Zr6NiAu2 (space group No. 189) by r2SCAN -> real part of the dielectric function at 633 nm -0.63, absorptive part ε_2 of the complex permittivity for 633 nm light 21
Ca2Au3Ga4Ge (space group No. 115) by r2SCAN -> average atomic basin volume of calcium from Bader analysis 14.5 Å^3, average atomic basin volume of gold from Bader analysis 27.5 Å^3, average atomic basin volume of gallium from Bader analysis 17.1 Å^3, average atomic basin volume of germanium from Bader analysis 21.7 Å^3
C14H20N2O2S (space group P21) by r2SCAN+rVV10 -> calculated bandgap energy 4.04 eV
Ba8La4Cu12O27 (space group C2/m) by r2SCAN -> cell volume per atom 14.2 Å^3/atom